Computed values

With r2SCAN meta-GGA, we obtain for Mo2CoPtAl8 (R3) (-3% biaxial strain in the (10-10) plane) a c-axis lattice parameter of 24.72 Å, a mass density of 6.491 g/cc, a mean nearest-neighbour distance of 2.543 Å, a shortest Al–neighbor distance in the first coordination shell of 2.456 Å, a distance from aluminum to the furthest atom in its first coordination sphere of 3.010 Å and an ε$_{zz}$ (z normal to the (10-10) plane) of 2.676 %.
With SevenNet-0 (machine-learned potential), we obtain for orthorhombic MnNi$_5$Zn$_6$ (Immm, no. 71) a bulk modulus B of 134 GPa.
With rev-vdW-DF2, we obtain for tetragonal Co$_2$NiTa (I-4m2, no. 119) a net spin moment of 0.4 Bohr magnetons per atom.
With DFT-LDA, we obtain for monoclinic PSb$_3$Ti (Pm, no. 6) (uniaxially strained by +3% along [010], zero transverse strain) a calculated bandgap of 0.0 eV.
With r2SCAN meta-GGA, we obtain for a sheet of Hg6TeS3Se2 an a-axis length of 4.242 Å, a cell length b of 16.71 Å, a mean nearest-neighbour distance of 2.550 Å, a vertical distance between the top and bottom atoms of 7.250 Å, a shortest Te–neighbor distance in the first coordination shell of 2.734 Å and a distance from tellurium to the furthest atom in its first coordination sphere of 2.771 Å.
Calculations on tetragonal Pt$_3$ReSi$_4$Y$_2$ (P-4m2, no. 115) ((001)-plane biaxial strain: +1.5%) with HSE06 hybrid DFT yield a volume per atom of 17 Å3/atom.
With PBEsol+DMFT, we obtain for orthorhombic Fe$_5$NiPt$_6$ (Cmmm, no. 65) a largest paramagnetic-state d-shell local moment at long times of 2.772 Bohr magnetons and a largest equal-time local magnetic moment of any d shell of 2.943 Bohr magnetons.
Calculations on TiTa2Ge2 (P4/mbm) with DFT-LDA yield a DOS near E$_F$ (about ±0.2 eV) of 0.353 states/eV per atom.
Calculations on Ag7Ga2 (P-3m1) (+1% uniaxial strain along [0001]) with r²SCAN-L yield a volume per atom of 18 Å3/atom.
Calculations on monoclinic Ag$_2$Cu$_2$Pd$_3$ (C2/m, no. 12) with r2SCAN meta-GGA yield a DOS near E$_F$ (about ±0.2 eV) of 0.284 states/eV per atom, a Hill shear modulus of 41.90 GPa, a Hill Young's modulus E$_H$ of 115.0 GPa, a Poisson's ratio ν$_H$ in the Hill approximation of 0.372, a longitudinal sound velocity v$_l$ (polycrystalline) of 4.373 km/s and a polycrystalline shear wave velocity of 1.975 km/s.
Calculations on orthorhombic NpPt (Cmcm, no. 63) ((001)-plane biaxial strain: +1%) with PET-OMat-S (machine-learned potential) yield an E$_{strain}$ of 0.842 meV atom⁻¹ and an average in-plane stress (tensile positive) of 0.545 GPa.
With r²SCAN+rVV10, we obtain for tetragonal Br$_2$Fe$_2$O$_4$Sr$_3$ (I4/mmm, no. 139) a formation enthalpy of -2.4 eV atom⁻¹.